Task: estimate the r²SCAN+rVV10 result for non-crystalline Ta2O5-SiO2 (37.9 mol% Ta2O5, balance SiO2) (remark: a learned potential made the glass).
Answer: density 5.230 g/cc, Young's modulus (Y) 77.0 GPa, average coordination number of the cations 4.82, average bond length d_avg 1.824 Å and per-atom formation energy -2.99 eV/atom

Task: estimate the r²SCAN+D3 result for non-crystalline As27Ge21Si6Te46 (remark: a learned potential made the glass).
Answer: ΔE_form 0.0624 eV/atom

Q: What does r²SCAN give for amorphous Hf77Ti13Si10 oxide (remark: a learned potential made the glass)?
A: The εs is 18.3.

Q: What does r²SCAN+rVV10 give for non-crystalline B0.34Si0.31N0.19H0.16 (mass density 2.204 g cm⁻³) (remark: a learned potential made the glass)?
A: The Young's modulus (Y) is 133 GPa, the average CN is 4.12, the average bond length d_avg is 1.882 Å, the per-atom formation energy is -0.205 eV/atom and the pressure (−Tr(σ)/3) is 0.55 GPa.